DFT results

formula	theory	remark	theoretical optical band gap (Tauc) [eV]	n at 633 nm
amorphous Si66Mg19Zr15 oxide	r2SCAN with HSE06's shift	a learned potential made the glass	5.94	1.610
amorphous Si54Zn34B12 oxide	r2SCAN with HSE06's shift	a learned potential made the glass	4.71	1.605
amorphous Zr55Y45 oxide	r2SCAN with HSE06's shift	a learned potential made the glass	5.11	2.097
glassy In0.53Ge0.25Si0.13Sn0.09O1.735	r2SCAN with HSE06's shift	a learned potential made the glass	2.85	1.928